According to r²SCAN, Ag2ScS2Cl [P-3m1, #164] has a formation energy of -1.1 eV per atom.